{"compound": "rutile-type RuO2", "system": "(110) plane strained biaxially by +1%", "method": "hybrid DFT (HSE06)", "electronic density of states near the Fermi level (within about 0.2 eV) [states/eV per atom]": 0.191}
{"compound": "AlBNP", "space_group": "Pmc21, orthorhombic", "system": "(001) plane strained biaxially by +3%", "method": "DFT (r2SCAN)", "lattice parameter a [Å]": 3.320, "b [Å]": 5.885, "lattice constant c [Å]": 4.929, "D_calc [g/cm3]": 2.855, "nearest-neighbor distance averaged over all atoms [Å]": 1.797, "shortest bond length from P to its first coordination sphere [Å]": 2.080}